crystal; space group; case; theory; result
In4N3As; Pmm2; -; PET-OMAD-S (machine-learned potential); softest optical mode frequency at q = 0 (negative if unstable) 63.92 1/cm
Na2AgAs; Cmcm; -; r2SCAN; "softest optical mode frequency at q = 0 (negative if unstable) 62.11 1/cm; lattice thermal conductivity (κxx + κyy + κzz)/3 at room temperature 1.458 W m-1 K-1; mean κ_lat of the monoisotopic crystal at room temperature 1.460 W m-1 K-1"
Sn2InPtBa; Imm2; under biaxial strain of +0.8% in the (001) plane; PET-OMAD-S (machine-learned potential); softest optical mode frequency at q = 0 (negative if unstable) 49.10 1/cm
anatase-type SnO2; -; -; r2SCAN; softest optical mode frequency at q = 0 (negative if unstable) 150.8 1/cm
ordered Sr0.75Ca0.25O; Pm-3m; -; PBEsol; softest optical mode frequency at q = 0 (negative if unstable) 68.15 1/cm
ZrNbWPd; Immm; -; r2SCAN; softest optical mode frequency at q = 0 (negative if unstable) 55.77 1/cm
ordered Mg0.5Cd0.5PtO3; R3; -; r2SCAN; softest optical mode frequency at q = 0 (negative if unstable) 109.4 1/cm
PbTe3; P4/mmm; -; WC; softest optical mode frequency at q = 0 (negative if unstable) 32.10 1/cm
NbTa2C2; R-3m; on the lattice of NbV2C2; HSE06; softest optical mode frequency at q = 0 (negative if unstable) 143.1 1/cm
KNaGe2H6; Pm; -; PBEsol; "softest optical mode frequency at q = 0 (negative if unstable) 61.04 1/cm; mean high-frequency relative permittivity 4.584; isotropically averaged refractive index n(λ → ∞) 2.141"
Zn2HgTe3; C222_1; -; Stillinger-Weber (force field); softest optical mode frequency at q = 0 (negative if unstable) 51.55 1/cm
ZnRu6Si; P4/mmm; -; r2SCAN; softest optical mode frequency at q = 0 (negative if unstable) 83.11 1/cm
ordered MgTe0.75Se0.25; Amm2; -; r2SCAN; "softest optical mode frequency at q = 0 (negative if unstable) 16.83 1/cm; mean high-frequency relative permittivity 4.628; isotropically averaged refractive index n(λ → ∞) 2.151"
RbKSc2S4; P-6m2; -; PBEsol; "softest optical mode frequency at q = 0 (negative if unstable) 60.19 1/cm; mean high-frequency relative permittivity 5.857; isotropically averaged refractive index n(λ → ∞) 2.420; extraordinary minus ordinary refractive index -0.379"
VTlOBr3Cl; P1; -; LDA; softest optical mode frequency at q = 0 (negative if unstable) 37.81 1/cm
GaB3As4; R3m; at 10 GPa; PET-MAD-S 1.6 (machine-learned potential); softest optical mode frequency at q = 0 (negative if unstable) 64.64 1/cm